Computed values

Calculations on the reaction [Cu(C10H13N2O8)]⁻(aq) ⇌ [Cu(C10H12N2O8)]²⁻(aq) + H⁺(aq) (ligand, in any protonation state: ethylenediaminetetraacetate) with ωB97M-V/SMD//B3LYP-D4 with 12 explicit outer waters (remark: this method missed its lab check; the method's mean absolute error on like measurements is 1.6 log units) yield an acid dissociation constant (pKa) at 25 °C of 5.1 and a ΔG°_rxn(25 °C) of 29.2 kJ/mol.

With harmonic transition-state theory on RPBE//rev-vdW-DF2, we obtain for RhH(CO)4* dissociation to Rh(CO)4* + H* on CO/Rh(111) with 6.0 CO species/nm² (1.01 nm² cell) (remark: a ligand is bound by another atom than usual; an adsorbed state may be short-lived; it may split as it lands; the layer rearranges into a higher form than its reference, and a lower one may exist) a log10 of the forward rate constant in s⁻¹ at 200 °C of 10.7, a log10 of the forward rate constant in s⁻¹ at 300 °C of 11.1 and a log10 of the forward rate constant in s⁻¹ at 400 °C of 11.4.

With HSE06, we obtain for the Nb_{Ge} defect in diamond-cubic Ge (in its lowest form at each charge) a (0/-1) charge transition level above the VBM at -1.5% hydrostatic volume change of 0.152 eV, a (0/-1) charge transition level above the VBM at +1.5% hydrostatic volume change of 0.137 eV, a (0/-1) transition level above the valence band maximum under -2% biaxial (001) in-plane strain, for the lowest-energy orientation of 0.124 eV, a CTL (0/-1) from the valence band edge at -1% strain, [110] uniaxial loading, most favourable orientation of 0.097 eV and a CTL (0/-1) from the valence band edge at +1% strain, [110] uniaxial loading, most favourable orientation of 0.105 eV.

Calculations on the reaction SiH3Cl* → SiH3* + Cl* on Ru/Si-terminated CsCl-type RuSi(110) precovered with 12.3 F per nm² (0.97 nm² cell) with harmonic transition-state theory on optB88-vdW//rev-vdW-DF2 (remark: the same calculation in rev-vdW-DF2 missed its lab check on clean surfaces' barriers; the surface itself rearranges; the layer rearranges into a lower form than its reference; an adsorbed state may be short-lived; it may split as it lands; the layer has a lower arrangement that the search missed; the barrier may be far too high, as the path may not begin at the reactant's lowest pose; counts from the reactant's rearranged layer; the top may be too high, as its layer is in a higher form than the reactant's; may include a further rebuilding of the surface; only an estimate, as no saddle converged) yield a log10 of the forward rate constant in s⁻¹ at 200 °C of -7.0, a log10 of the forward rate constant in s⁻¹ at 300 °C of -3.8 and a log10 of the forward rate constant in s⁻¹ at 400 °C of -1.6.

Calculations on the Be_{In}-Se_{P} associate in zinc-blende InP (in its lowest form at each charge) with r2SCAN yield a P_min (q = 0), lowest principal value of the elastic dipole tensor P_ij (P > 0 for expansion) of -7.9 eV, an intermediate principal elastic dipole component, charge 0 (sign convention: positive = expansive) of -7.9 eV and a P_1 in the 0 charge state (elastic dipole principal values ordered P_1 ≥ P_2 ≥ P_3, positive for dilatation of the crystal) of -6.4 eV.

With r2SCAN, we obtain for the Cl_{As} defect in cubic BAs (space group F-43m, cubic) (charge +2) a distance of the chlorine atom from its nominal lattice position of 0.11 Å.

With HSE06-D3(BJ)//r2SCAN+rVV10, we obtain for the ligand transfer F* + HI → I* + HF, which hands I to a top Sc atom (originally bonded to 5 F) on fivefold-coordinated site on ScF3(100) (1.62 nm² cell) (remark: not checked against measurements) an energy of the deepest well located, relative to the separated reactants of -1.37 eV and a reaction energy from the most strongly bound state found to the separated products of 1.27 eV.

With r2SCAN on HSE06 geometries, we obtain for the Cl_{O}-Hf_{Zr} associate in monoclinic ZrO2 (charge 0, spin 1/2, on the O site with 3 Zr at a mean 2.09 Å, about C1 symmetry, nucleus: Zr with 6 O at 2.10 to 2.27 Å and 1 Cl at 2.44 Å, with the most spin) (remark: hardly checked against measurements for such a metal; the orbital term is left out, and may be large; the isotropic part lacks core polarization; in a test radical the isotropic part was over 25% off the all-electron value) a ⁹¹Zr anisotropic hyperfine coupling constant b (A∥ = a + 2b) of -8.42 MHz.

Calculations on Ni diffusion via vacancies in RuTi (space group Pm-3m, cubic) (on Ti's site, paired with a vacancy of Ti) with r2SCAN (remark: not checked against measurements) yield a solute–vacancy binding energy (positive = attractive) of -0.17 eV.

With HSE06, we obtain for the Mg_{Si}-O_{C} associate in 4H-SiC (space group P63mc, hexagonal) (4H polytype, charge -1, spin 1/2, on the hexagonal site of C and the quasi-cubic site of Si, about Cs symmetry, nucleus: Mg with 1 O at 2.05 Å and 3 C at 2.07 to 2.10 Å, part of the defect, 3.42 Å from the atom with the most spin) (remark: the isotropic part lacks core polarization) a ²⁵Mg principal hyperfine coupling constant of smallest magnitude of -0.71 MHz, a ²⁵Mg HFC principal component A_ii (middle in magnitude) of -0.72 MHz and a ²⁵Mg HFC principal component A_ii (largest in magnitude) of -0.98 MHz.

With transition-state theory on PBEsol with r2SCAN+rVV10's prefactor, we obtain for an adsorbed Ir monomer on compressively strained Au(111) (1.5%, biaxial) (remark: not checked against measurements; functionals disagree on its spin) a hop frequency per pathway in the easiest direction at 25 °C of 9.7e+09 s⁻¹, a hop frequency per pathway in the easiest direction at 100 °C of 2.8e+10 s⁻¹ and a hop frequency per pathway in the easiest direction at 250 °C of 9.7e+10 s⁻¹.

Calculations on the gas-phase protolysis Co(Me-amd)2 + N2H4 → Co(Me-amd)(NH2NH) + HMe-amd (HMe-amd: N,N'-dimethylacetamidine, Me-amd: N,N'-dimethylacetamidinate) with r2SCAN-D4//ωB97X-D3(BJ) (remark: the same calculation in ωB97M-V missed its lab check on transition metals' reaction enthalpies; a ground state's spin is unsure) yield an enthalpy change from reactants to products at 298 K of 66.3 kJ/mol.

With PBEsol ΔSCF on HSE06+D3(BJ) geometries, we obtain for an S atom (bonded to 3 Mo at 2.35 to 2.37 Å; 3.1 Å from the defect's centre; 1.5 Å into the monolayer MoS2 from the other interface) at an S vacancy (charge -2; spin moment 2 μB; 1.5 Å into the monolayer MoS2 from the interface) in a stack of monolayer MoS2 capped with amorphous HfO2 (remark: atoms' shifts narrowly missed their lab check; one small model of the interface; the mean of any spin-split line) a S 2p core-level binding-energy shift relative to the mean line inside the defect-free monolayer MoS2 of -0.91 eV.

Calculations on gaseous WMe (name: methyltungsten) with binary-encounter-Bethe (BEB) theory on Hartree-Fock orbitals with an ωB97M-V threshold (remark: not checked against measurements) yield a total electron ionization cross section at 8 eV of 0.131 Å², a total electron ionization cross section at 10 eV of 0.982 Å² and a total electron ionization cross section at 12 eV of 2.11 Å².

Calculations on the elementary step SiHCl3* → SiCl3* + H* on Mo3Si(110) (Si termination) with PF3 pre-adsorbed at 3.7 per nm² (1.35 nm² cell) with optB88-vdW//rev-vdW-DF2 (remark: the same calculation in rev-vdW-DF2 missed its lab check on clean surfaces' barriers; any barrier to entering the layer is left out) yield an apparent activation barrier, referenced to the gas-phase reactant of -0.23 eV.

With PBEsol on HSE06 geometries, we obtain for the N_{O}-N_{O} associate in zircon-type HfSiO4 (charge -1, spin 1/2, about C1 symmetry, nucleus: Si with 3 O at 1.62 to 1.63 Å and 1 N at 1.70 Å, 1.7 Å from the atom with the most spin) (remark: this charge is never the stable one; the isotropic part lacks core polarization) an isotropic ²⁹Si hyperfine parameter A_iso of 24.2 MHz and a ²⁹Si anisotropic HFCC A_aniso (A∥ = A_iso + 2A_aniso) of 1.04 MHz.

Calculations on the Be_{Ga}-C_{O} associate in monoclinic Ga2O3 (charge +1, at a 4-fold site of Ga, 4-fold site of Ga and a 3-fold site of O, C1 symmetry, local vibrational mode: the 2nd highest of 3, shared by the defect's Be and C) with RPBE at r2SCAN's lattice (remark: its lab check passed, but had no case like this) yield a harm. freq. of 1083 cm^-1.

Calculations on a Mo atom (in Cl3MoO; bonded to O and 3 Cl, and to O of the surface) of reacted MoOCl4 (split into Cl3MoO (on Ir and O) and Cl (on Ir)) on Ir(111)-(2×2)-O (θ = 1/4, fcc sites) (coverage 0.98 per nm²) with r2SCAN ΔSCF on r2SCAN+rVV10 geometries (remark: its lab check passed, but had no case like this; its calibration, in a metal, may not carry over; other products may be lower; less sure for a transition metal in a compound) yield an E_B(Mo 3d5/2) (E_F = 0, calibrated to one experimental line) of 229.95 eV.

With r2SCAN+rVV10, we obtain for the band of the Si-O stretch of OH bonded to Si (mixed with the bend of OH bonded to Si; motion of the slab's own bonds; 6 modes per cell) at the reacting site before the step O-H* + SiMe3(OMe) → O-SiMe2(OMe)* + CH4 on α-cristobalite SiO2(101) surface with 4.9 single silanol groups per nm² (1.6 nm² cell) (remark: such values missed their lab check in r2SCAN+rVV10) a lowest harmonic frequency in the band of 890 cm^-1, a maximum harmonic wavenumber among the band's modes of 956 cm^-1, a harmonic wavenumber for polarization perpendicular to the surface of 921 cm^-1 and an infrared absorption wavenumber (harmonic approx., in-plane field) of 913 cm^-1.

With r2SCAN on HSE06 geometries, we obtain for the O_{N}-S_{N} associate in wurtzite AlN (space group P63mc, hexagonal) (charge +1, spin 1/2, about C1 symmetry, nucleus: O with 4 Al at 1.87 to 2.04 Å, part of the defect, 1.97 Å from the atom with the most spin) (remark: this charge is never the stable one) a ¹⁷O NQCC of 1.16 MHz and a local spin population from Voronoi analysis of 0.092 electrons.

With r2SCAN, we obtain for a Ga atom (bonded to 4 O; to 5 O without the defect; 2.37 Å from the defect) at an O vacancy (charge +2; the missing O was bonded to 1 In, 2 Ga and 1 Zn; nearest metals Zn at 2.2 Å, Ga at 2.3 Å, Ga at 2.4 Å, In at 2.5 Å and Zn at 3.4 Å) in amorphous In-Ga-Zn oxide (In:Ga:Zn = 3:1:2) (remark: not checked against measurements; a learned potential made the glass; without the cell's charged background, about 0.2 eV higher per unit of positive charge; with the core hole its sign may differ) an initial-state Ga 1s core-level binding energy shift relative to the Ga average in the defect-free film of 0.05 eV and a change in the atom's initial-state Ga 1s binding energy on introducing the defect of 0.08 eV.

With optB88-vdW//rev-vdW-DF2, we obtain for the CH3C(O)CC(CH3)O adsorbate on the RhAl(110) slab with mixed Al–Rh termination and a pre-existing O adlayer of 5.9 atoms/nm² (1.01 nm² cell) (remark: the same calculation in rev-vdW-DF2 missed its lab check on clean surfaces; the surface itself rearranges) a formation energy taking CH4(g), H2O(g) and H2(g) as reference states of 4.07 eV and a coverage-induced change in adsorption energy from the clean surface (positive if weaker) of -0.06 eV.

Calculations on a surface Ta atom (bonded to 10 Ta, and to Si of the adsorbate; level with the adsorbate-free surface's top heavy atom) beside the adsorbed product of the step SiH2Cl* → SiH2* + Cl* (earlier: SiH2Cl2 dissociates at its bond to Cl) on clean Ta(110) (coverage 0.81 per nm²) with RPBE ΔSCF on r2SCAN+rVV10 geometries (remark: its lab check passed, but had no case like this; the product may have lower forms) yield an E_B(Ta 4f7/2) (E_F = 0, calibrated to one experimental line) of 21.77 eV and a Ta 4f7/2 CLS relative to the substrate component of 0.20 eV.

Calculations on the Pt_{Ga} defect in wurtzite GaN (space group P63mc, hexagonal) (charge +1, spin 1, about Cs symmetry, nucleus: Ga with 4 N at 1.93 to 1.99 Å, 3.24 Å from the atom with the most spin, mean of 2 alike) with HSE06 (remark: the ground state is unsure; the isotropic part lacks core polarization) yield a gallium-69 hyperfine parameter along the principal axis of weakest coupling of 9.51 MHz, a middle principal value of A(⁶⁹Ga) by magnitude of 10.1 MHz and a gallium-69 hyperfine parameter along the principal axis of strongest coupling of 15.7 MHz.

With r2SCAN, we obtain for an O atom (bonded to 3 Ga; 3.17 Å from the defect) at an O vacancy holding one H (charge -1; as H on metal; the missing O was bonded to 1 Ga and 3 Zn; nearest metals Zn at 1.7 Å, Ga at 1.8 Å, Zn at 2.1 Å, Zn at 2.1 Å and Ga at 3.4 Å) in amorphous InGaZnO_x (In/Ga/Zn molar ratio 1/3/6) (remark: such values missed their lab check; a learned potential made the glass; it may ionize in a larger cell; metals trap two of the electrons, and in HSE06 such forms are almost never as stable as charge +1) a ¹⁷O QCC (C_Q) of 4.74 MHz and a quadrupole asymmetry parameter η of 0.54.

Calculations on the vapor-phase ligand metathesis of InCl3 with SiH(CH3)3 giving InHCl2 and SiCl(CH3)3 with transition-state theory with Eckart tunneling on CCSD(T)//ωB97X-D3(BJ) (remark: not checked against measurements; its basis overbinds saddles with such heavy atoms, so the barrier is probably too low) yield a log10 of the high-pressure-limit rate constant (cm³ molecule⁻¹ s⁻¹) at 100 °C of -21.8, a log10 of the high-pressure-limit rate constant (cm³ molecule⁻¹ s⁻¹) at 200 °C of -20.3, a log10 of the high-pressure-limit rate constant (cm³ molecule⁻¹ s⁻¹) at 300 °C of -19.3 and a log10 of the high-pressure-limit rate constant (cm³ molecule⁻¹ s⁻¹) at 400 °C of -18.5.

Calculations on an O atom (bonded to 1 Ga and 3 Zn; 3.28 Å from the defect) at interstitial H (charge -1; as H on metal; nearest metals Zn at 1.7 Å, In at 2.0 Å, Zn at 2.8 Å, In at 3.3 Å and Zn at 3.4 Å) in amorphous InGaZnO_x (In/Ga/Zn molar ratio 1/1/4) with r2SCAN (remark: not checked against measurements; a learned potential made the glass; usually not the lowest form at this charge; without the cell's charged background, about 0.2 eV higher per unit of positive charge; with the core hole its sign may differ) yield an initial-state O 1s core-level binding energy shift relative to the O average in the defect-free film of 0.29 eV and a change in the atom's initial-state O 1s binding energy on introducing the defect of -0.02 eV.

With transition-state theory on r2SCAN+rVV10, we obtain for the reaction GeH4(g) + H* → GeH3* + H2(g) (exchange with a surface group; the molecule's Ge atom gives one of its own H atoms to the leaving group, and takes the surface's) at a surface Sn atom next to Ge on H-covered Ge(001)-2×1 (2.56 nm² cell) (remark: not checked against measurements) a log10 r (r in s⁻¹ per free site), from the gas phase at 1 Torr and 300 °C of -11.7, a log10 r (r in s⁻¹ per free site), from the gas phase at 1 Torr and 400 °C of -9.2, a log10 r (r in s⁻¹ per free site), from the gas phase at 1 Torr and 500 °C of -7.3, a log10 of the rate constant in s⁻¹ from the adsorbed state at 300 °C of -4.0 and a log10 of the rate constant in s⁻¹ from the adsorbed state at 400 °C of -1.4.

With r2SCAN+rVV10, we obtain for the ligand transfer F* + MoO2Cl2 → Cl* + MoO2FCl, which hands Cl to a top Zn atom (originally bonded to 4 F and 1 O) on fluorinated wurtzite ZnO(10-10), with 11.9 F per nm² (1.34 nm² cell) (remark: other bonds change too; the surface is metastable, as it has a lower form) a ZPVE correction to the activation barrier from the adsorbed state of -0.02 eV, a ZPE correction to the transition-state energy (vs. separated reactants) of 0.02 eV, a zero-point energy change upon adsorption prior to reaction of 0.04 eV and a ZPVE correction to ΔE_rxn (separated products relative to separated reactants) of 0.00 eV.

Calculations on the reaction Al(CH3)3I* + Cu* → Al(CH3)2I* + Cu(CH3)* on Cu(111) with harmonic transition-state theory on optB88-vdW//rev-vdW-DF2 (remark: the same calculation in rev-vdW-DF2 missed its lab check on barriers; the path may rise further; only an estimate, as no saddle converged) yield a log10(k_rev/s⁻¹) at 300 °C, per site at unit coverages of 2.6.

With r2SCAN + T-matrix and Boltzmann transport, we obtain for Ge on Ga's site in ZnInGaO4 (space group R3m) (ordered model, charge +1, no free-carrier scattering, 1e20 defects/cm³, 300 K, relaxation-time approximation) (remark: this method missed its lab check on dopants that give free carriers; the defect's scattering is probably a little low; the real, disordered material conducts heat much less well) a mean free path below which phonons carry 50% of the heat of 150 nm.

With optB86b-vdW on r2SCAN geometries, we obtain for Rh migration by the vacancy mechanism in TiSi2 (space group Cmcm) (on Si's site, paired with a vacancy of Si, axes a < c < b) (remark: the same calculation in r2SCAN missed its lab check) an extrinsic diffusion activation energy (fixed vacancy concentration) of 1.23 eV.